SiGe [Ama2] by GGA-PBE → lowest optical phonon at the zone centre (negative if imaginary) 68.41 cm⁻¹
cubic perovskite CaVO3, pressure: 9 GPa by r²SCAN → density of states within about 0.2 eV of the Fermi level 0.299 states/eV per atom, spin polarisation near the Fermi level 34.75 %
InGa2N3 [I-4m2], uniaxial [001] strain of -1% by GFN1-xTB (tight binding) → lowest optical phonon at the zone centre (negative if imaginary) 89.00 cm⁻¹
NiAl2 [Immm], under biaxial strain of -1.6% in the (001) plane by GGA-PBE → volume 13.4 Å³/atom
PbSnSSe [Amm2] by HSE06@PBE (remark: doubtful: the step to a band edge, which was taken from another method's bands, may not hold here) → calculated band gap 1.13 eV
ordered Ge0.5Si0.5O2 [Cmmm], under biaxial strain of +3% in the (001) plane by WC → volume 9.1 Å³/atom
HgAl5 [P2/m] by PBE+D3 (remark: doubtful: the k-mesh, or the interpolation on it, may be too coarse) → density of states within about 0.2 eV of the Fermi level 0.373 states/eV per atom
ordered In0.25Ga0.25Al0.5Sb [R3m] by PBE+D3 → formation energy -0.13 eV/atom
wurtzite MgTe, under biaxial strain of -3% in the (10-10) plane by GW (G0W0 from PBEsol) → calculated smallest direct gap 3.488 eV; vs lab value: unstrained MgTe (β, wurtzite, P63mc): band gap 3.49 eV (direct)
Mo2CrN3 [R32] by MACE-MPA-0 (machine-learned potential) → formation energy -0.37 eV/atom
ordered Ga0.25Sc0.75N [Pmm2], pressure: 8 GPa by GGA-PBE → volume 12.5 Å³/atom
SnSi5C6 [P3m1] by SevenNet-l3i5 (machine-learned potential) → shear modulus (Hill average) 115.0 GPa, Young's modulus (Hill average) 291.4 GPa, elastic constant C11 379.6 GPa, elastic constant C12 158.2 GPa, elastic constant C13 95.16 GPa, elastic constant C33 420.3 GPa
h-BN [P63/mmc], +2% biaxial strain in the (0001) plane by GW (G0W0 from PBE) → calculated band gap 4.86 eV; vs lab value: unstrained BN (hexagonal, P63/mmc): band gap 5.96 eV
TaNbCN [P3m1], under biaxial strain of -3.6% in the (10-10) plane by revPBE → density of states within about 0.2 eV of the Fermi level 0.586 states/eV per atom, mean Fermi velocity 4.139 10⁵ m/s, energy relative to the unstrained cell 20.91 meV/atom, mean in-plane stress, positive in tension -6.151 GPa
ordered GaSe0.75S0.25 [R3m] by r²SCAN → hole mass (harmonic mean over directions) 0.312 m_e
AgMoO3 [Pm-3m], at the lattice parameters of AgNbO3 by GGA-PBE → calculated band gap 0.00 eV
cubic perovskite AlBiO3 [Pm-3m] by revPBE → volume 11.1 Å³/atom
In [R-3m] by GGA-PBEsol → density 7.330 g/cm³; vs lab value: In (face-centred tetragonal, I4/mmm): density 7.3 g/cm³ (293.2 K)
ordered Ge2.5Sn0.5N4 [I-4] by PET-OMat-S (machine-learned potential) → formation energy 0.03 eV/atom
cubic PbZrO3 by GGA-PBE → density 7.845 g/cm³, mean distance to the nearest neighbour 2.266 Å, lattice constant a 4.186 Å, mean distance from the Zr site to its 6 nearest neighbours 2.093 Å; vs lab value: density 7.9826 g/cm³ (cubic perovskite, 520 K, X-ray density from lattice constant), a = 4.161 Å (cubic perovskite, 520 K)
wurtzite ZnO, uniaxial [1-100] strain of +1.6% by HSE06@PBE → calculated smallest direct gap 2.433 eV; vs lab value: unstrained ZnO (P63mc): band gap 3.44 eV (0 K)
Al3In2N3Sb2 [Cm] by PET-OMAD-S (machine-learned potential) (remark: without LO-TO splitting) → highest zone-center phonon frequency 672 cm-1
Cu2NiAl [Fm-3m], at the lattice parameters of Cu2NiSn by optB88-vdW → net magnetic moment 0.00 μB/atom
CoNiO2 [R-3m] by GGA-PBE → density of states within about 0.2 eV of the Fermi level 0.684 states/eV per atom, mean Fermi velocity 1.226 10⁵ m/s, spin polarisation near the Fermi level -99.94 %, largest spin moment on one atom 2.378 μB